Computed values

formula & space group & theory & result \\
\hline
CuTe & P4/nmm & r2SCAN+rVV10 & Cu 3d electron count per atom (filled states) 9.7; band center ε_3d − E$_{F}$ of occupied Cu states -2.99 eV; Te 5s electron count per atom (filled states) 1.9; band center ε_5s − E$_{F}$ of occupied Te states -11.33 eV; Te 5p electron count per atom (filled states) 4.4; band center ε_5p − E$_{F}$ of occupied Te states -3.00 eV \\
VNbSb$_{4}$ & Cm & r2SCAN meta-GGA & Sb 5p electron count per atom (filled states) 3.3; band center ε_5p − E$_{F}$ of occupied Sb states -3.26 eV \\
Bi2B8O15 & P21 & r2SCAN meta-GGA & Bi 6s electron count per atom (filled states) 1.8; centroid of the occupied Bi 6s PDOS (E$_{VBM}$ = 0) -7.73 eV; Bi 6p electron count per atom (filled states) 1.3; centroid of the occupied Bi 6p PDOS (E$_{VBM}$ = 0) -3.32 eV; B 2p electron count per atom (filled states) 1.1; centroid of the occupied B 2p PDOS (E$_{VBM}$ = 0) -5.52 eV \\
Cs3AsCl6 & P21/c & r2SCAN+rVV10 & Cs 5p electron count per atom (filled states) 6.0; centroid of the occupied Cs 5p PDOS (E$_{VBM}$ = 0) -6.87 eV; As 4s electron count per atom (filled states) 2.0; centroid of the occupied As 4s PDOS (E$_{VBM}$ = 0) -8.91 eV; As 4p electron count per atom (filled states) 2.2; Cl 3p electron count per atom (filled states) 5.6 \\
CdI & P$\bar{3}$m1 & r2SCAN+rVV10 & Cd 4d electron count per atom (filled states) 10; centroid of the occupied Cd 4d PDOS (E$_{VBM}$ = 0) -7.97 eV; I 5p electron count per atom (filled states) 5.6; centroid of the occupied I 5p PDOS (E$_{VBM}$ = 0) -2.34 eV \\
Zr$_{7}$P$_{4}$ & C2/m & r2SCAN meta-GGA & Zr 4d electron count per atom (filled states) 3.2; band center ε_4d − E$_{F}$ of occupied Zr states -2.04 eV; P 3p electron count per atom (filled states) 3.7; band center ε_3p − E$_{F}$ of occupied P states -3.90 eV \\
InSbTe$_{3}$ & Pnma & r2SCAN+rVV10 & In 5s electron count per atom (filled states) 1.1; centroid of the occupied In 5s PDOS (E$_{VBM}$ = 0) -5.85 eV; In 5p electron count per atom (filled states) 1.7; Sb 5s electron count per atom (filled states) 1.9; centroid of the occupied Sb 5s PDOS (E$_{VBM}$ = 0) -8.59 eV; Sb 5p electron count per atom (filled states) 2.7 \\
C$_{14}$H$_{15}$NO$_{3}$ & P2$_{1}$ & r2SCAN+rVV10 & N 2p electron count per atom (filled states) 3.6; centroid of the occupied N 2p PDOS (E$_{VBM}$ = 0) -4.51 eV \\